DFT results

| Crystal | Space group | Case | Theory | Result | expt. |
|---|---|---|---|---|---|
| InGe2SbTe5 | P3m1 | (0001) surface | r²SCAN+rVV10 | γ_surf 0.18 J/m^2 | - |
| CuZrSi | Pnma | (101) face | DFT-r2SCAN | γ_surf 2.00 J/m^2 | - |
| spinel magnesium orthosilicate | - | - | DFT-r2SCAN | density 3.58 g cm⁻³; energy relative to competing phases 53 meV per atom; E_coh per atom 5.80 eV/atom | density 3.549 g/cm³ (spinel) |
| rock-salt ZrC | Fm-3m | - | DFT-r2SCAN | elongation of the equilibrium morphology 1; equilibrium crystal shape (ECS) flatness 1; largest {hkl} Wulff area fraction 100 %; surface energy weighted by Wulff facet area fractions 1.713 J/m^2; E_form (5 nm NP) -0.794 eV/atom; ECS sphericity 0.81 | mean surface energy 0.9 J/m² |
| In4Sb2S9 | P21/m | - | a calculation of effective masses (r²SCAN on HSE06+D3's structure, without spin-orbit coupling) | energy of the lowest opposite-spin conduction state above the conduction band minimum 0.00 eV; energy of the next band above the CBM at the same k-point, relative to the CBM 0.17 eV; smallest energy separation to the next band among states near the valence band maximum 0.00 eV; lowest hole effective mass in any crystal direction 1.05 m0; hole effective mass in the heaviest direction 35.27 m0; depth of the highest opposite-spin valence state below the valence band maximum 0.00 eV | - |
| AgPd2Ca | I4/mmm | (100) face | DFT-PBEsol | electron work function 3.81 eV | - |
| Mg2BiO4 | Pmna | - | DFT-r2SCAN | bulk modulus B_0 124 GPa | - |
| Ti10GeSb6 | P-31m | (10-10) face | DFT-r2SCAN | electron work function 4.35 eV | - |